First-principles data

According to HSE06 hybrid DFT, a (001)-cut slab of In$_2$IrSr (about 8 Å thick, with gallium in place of the outermost indium) (remark: doubtful: this k-mesh is coarse for a metal) has a work function of 3.63 eV.